Simulation summary

Compound & Symmetry & Case & Functional & Remark & Result \\
\hline
Ti2Cr2C3 & C2/m & (001) surface, 14.4 Å film & PBEsol+DMFT & doubtful: the result may owe much to the strain of another method's geometry & largest persistent d-electron local moment in the paramagnet 1.494 μ_B; largest instantaneous d-electron local moment 2.354 μ_B \\
NaO & P63/mmc & neutral Na vacancy (site 2 of 2), 32-atom cell, O-rich & r2SCAN & - & E$_{form}$ 0.50 eV \\
PbHgZn$_{2}$Te$_{4}$ & Pmm2 & neutral Pb self-interstitial ($\mathrm{Pb_{i}}$), 32-site supercell, all Δμ = 0 relative to the elemental phases & PET-OMat-S (machine-learned potential) & - & E$_{form}$ 1.25 eV \\
Ni$_{2}$AlO$_{4}$ & I4$_{1}$/amd & Si-for-Al substitution (SiAl), site fraction 1/4 & PBEsol & - & substitutional energy -0.12 eV \\
CoPt$_{2}$ (10$\bar{1}$0) & P$\bar{6}$2m & d$_{slab}$ = 18.9 Å & PBEsol & - & work function Φ 5.38 eV \\
MnFe$_{4}$Co (11$\bar{2}$0) & P3m1 & d$_{slab}$ = 6.1 Å & PBEsol & doubtful & mean distance to the closest neighbouring atom 2.338 angstrom; height difference between the highest and lowest nuclei in the film 4.955 angstrom; shortest interatomic distance 2.297 angstrom \\
IrZn2Ge & P63/mmc & (0001) surface, 8.2 Å film & HSE06 & doubtful: it includes the strain energy of another functional's geometry & surface formation energy 1.15 J/m² \\
Ta$_{3}$Pt$_{5}$ & Cmmm & - & PBEsol & - & density of states within about 0.4 eV of the Fermi energy 0.660 states/eV per atom \\
CrPt$_{4}$Cu$_{3}$ & C2/m & - & AM05 & - & density of states within about 0.4 eV of the Fermi energy 0.748 states/eV per atom; maximum local spin moment 2.369 μ_B \\
Co$_{4}$PtNi$_{4}$ (110) & I4/mmm & d$_{slab}$ = 21.2 Å & EAM (force field) & - & surface formation energy 2.05 J/m² \\
In$_{7}$AlSb$_{8}$ & Amm2 & neutral Al-on-Sb antisite (AlSb) (site 4 of 4), supercell size: 32 atoms & LDA & - & calculated HOMO-LUMO gap 0.000 eV \\
ZnCd$_{3}$STe$_{3}$ & R3m & - & PBEsol & - & formation energy -0.41 eV atom⁻¹ \\
LaBiAl$_{2}$O$_{6}$ & R3 & neutral La-on-Al antisite (LaAl) (site 2 of 2), 40-site supercell, all Δμ = 0 relative to the elemental phases & PBEsol & - & E$_{form}$ 4.38 eV \\
CoNi3Cu2 & - & (0001) film, about 12 Å thick, with Pd for the outermost Ni & r2SCAN & - & work function Φ 5.14 eV \\
La$_{6}$NO$_{5}$ & C2/m & neutral vacancy on the O sublattice (VO) (site 2 of 3), supercell size: 36 atoms & r2SCAN & - & density of states within about 0.4 eV of the Fermi energy 0.471 states/eV per atom \\
CaRh$_{2}$GaSi & I4mm & As-for-Si substitution (AsSi), site fraction 1/5 & BEEF-vdW & - & density of states within about 0.4 eV of the Fermi energy 0.392 states/eV per atom \\
TaRhNi$_{4}$ & F$\bar{4}$3m & neutral vacancy on the Ta sublattice (VTa), supercell size: 24 atoms & r2SCAN & - & density of states within about 0.4 eV of the Fermi energy 1.103 states/eV per atom; spin polarization near the Fermi level -47.43 %; net spin magnetic moment per cell 9.05 μ_B; maximum local spin moment 0.564 μ_B \\
In$_{2}$PSb & Pm & neutral vacancy on the Sb sublattice (VSb) (site 2 of 3), 24-site supercell, all Δμ = 0 relative to the elemental phases & MS0 & doubtful: it includes the strain energy of another functional's geometry & E$_{form}$ 2.39 eV \\
Mg$_{3}$PtPd$_{2}$ (101) & P4/mmm & d$_{slab}$ = 11.5 Å & MS-B86bl & doubtful: it includes the strain energy of another functional's geometry & surface formation energy 1.55 J/m² \\
BaRh$_{2}$Zn (11$\bar{2}$0) & R$\bar{3}$m & d$_{slab}$ = 11.1 Å & HSE06 & doubtful: it includes the strain energy of another functional's geometry & surface formation energy 1.03 J/m² \\
Hf$_{2}$CoGe$_{2}$ (100) & P4/mbm & d$_{slab}$ = 9.3 Å & HSE06 & - & density of states within about 0.2 eV of the Fermi energy 0.272 states/eV per atom \\
Fe$_{2}$C & - & (010) surface slab, roughly 10 angstroms thick & HSE06 & doubtful & work function Φ 4.64 eV \\
Ba$_{6}$Mg$_{2}$In (110) & Fmmm & d$_{slab}$ = 11.2 Å & PET-MAD-S 1.6 (machine-learned potential) & - & surface formation energy 0.39 J/m² \\
Mn$_{2}$Ni$_{3}$Ge & R$\bar{3}$m & neutral vacancy on the Ge sublattice (VGe), supercell size: 24 atoms & HSEsol & - & density of states within about 0.4 eV of the Fermi energy 0.305 states/eV per atom; spin polarization near the Fermi level -21.77 %; net spin magnetic moment per cell 41.01 μ_B; maximum local spin moment 4.266 μ_B \\
La2WO6 & P21/c & neutral H interstitial, 36-atom cell, from the pure elements & r2SCAN+D3(BJ) & doubtful: it includes the strain energy of another functional's geometry & E$_{form}$ 0.58 eV \\
Ca$_{2}$CrTaO$_{6}$ & C2/m & Ti-for-Cr substitution (TiCr), site fraction 1/4 & DD-r2SCANH & not the ground state; doubtful: the run may have ended in a false, metastable or unconverged electronic or spin state & calculated largest energy gap near the Fermi level 2.653 eV; calculated HOMO-LUMO gap 1.625 eV; net spin magnetic moment per cell 10 μ_B \\
MnCo$_{5}$ (110) & P4/mmm & d$_{slab}$ = 3.4 Å & PBEsol & - & density of states within about 0.2 eV of the Fermi energy 1.347 states/eV per atom; spin polarization near the Fermi level -55.32 %; maximum local spin moment 3.432 μ_B \\
MgIr$_{4}$NiGa$_{2}$ & P4/mmm & neutral vacancy on the Ga sublattice (VGa) (site 2 of 2), 32-site supercell, all Δμ = 0 relative to the elemental phases & r2SCAN & - & E$_{form}$ 3.87 eV \\
GdPt2In & P63/mmc & (10-10) surface, 11.8 Å film & PBEsol & - & work function Φ 3.78 eV \\
WCrO$_{4}$ & Cmmm & - & HSE03 & not the ground state & calculated band gap 0.00 eV \\
CoCrP$_{2}$ (010) & P2$_{1}$/m & d$_{slab}$ = 6.1 Å & r2SCAN & doubtful & work function Φ 4.80 eV \\
Co$_{6}$PdNi & P3m1 & - & HSE06 & doubtful: the run may have ended in a false, metastable or unconverged electronic or spin state & density of states within about 0.2 eV of the Fermi energy 0.326 states/eV per atom; spin polarization near the Fermi level -36.29 %; maximum local spin moment 2.157 μ_B \\